crystal  space group  method  remark  hole eff. mass (directional harmonic avg.) [m0]
InGa2AlO6  R3  DFT (PBE)  doubtful  1.480